Simulation summary

Formula  Case  Method  Remark  Result
amorphous InGaZnO4  In atom (bonded to 5 O; 3.78 Å from the defect) at an O vacancy holding one H (charge -1; as H on metal; the missing O was bonded to 1 In and 2 Ga; nearest metals Ga at 1.7 Å, Ga at 1.8 Å, In at 2.4 Å, Zn at 2.8 Å and Zn at 3.2 Å)  LAK on r²SCAN geometries  such values missed their lab check, which had only other elements; a learned potential made the glass; metals trap two of the electrons, and in HSE06 such forms are almost never as stable as charge +1  quadrupole coupling constant C_Q of ¹¹⁵In 219 MHz
In-Ga-Zn oxide (amorphous, 5:1:6 metal atomic ratio)  In atom (bonded to 6 O; 3.38 Å from the defect) at an O vacancy holding one H (charge +1; as H on metal; the missing O was bonded to 2 In and 2 Zn; nearest metals In at 1.8 Å, In at 2.1 Å, Zn at 2.4 Å, Zn at 2.7 Å and Zn at 2.9 Å)  LAK on r²SCAN geometries  such values missed their lab check, which had only other elements; a learned potential made the glass; includes a lasting rearrangement of the glass; the sign means little, as η is near 1  quadrupole coupling constant C_Q of ¹¹⁵In -109 MHz
amorphous In-Ga-Zn oxide (In:Ga:Zn = 2:1:2)  In atom (bonded to 6 O; 2.79 Å from the defect) at interstitial H (charge +1; as a hydroxyl; nearest metals In at 2.6 Å, In at 2.7 Å, Ga at 2.7 Å, In at 2.8 Å and In at 3.0 Å)  r2SCAN meta-GGA  such values missed their lab check, which had only other elements; a learned potential made the glass  quadrupole coupling constant C_Q of ¹¹⁵In -289 MHz; asymmetry parameter of the nuclear quadrupole interaction 0.39
amorphous In2O3  In atom (bonded to 6 O; 3.24 Å from the defect) at two interstitial H from a split H2 (charge 0; as one H on metal and a hydroxyl; the metals nearest to either H are In at 1.9 Å, In at 2.1 Å, In at 2.6 Å, In at 2.6 Å and In at 3.1 Å)  r2SCAN meta-GGA  such values missed their lab check, which had only other elements; a learned potential made the glass; includes a lasting rearrangement of the glass; the sign means little, as η is near 1  quadrupole coupling constant C_Q of ¹¹⁵In 147 MHz; asymmetry parameter of the nuclear quadrupole interaction 0.92